| Compound | Space group | Case | Theory | Formation energy [eV] |
|---|---|---|---|---|
| Ge7C | P3m1 | neutral C vacancy, 32-atom cell, C-rich | PBEsol | -2.19 |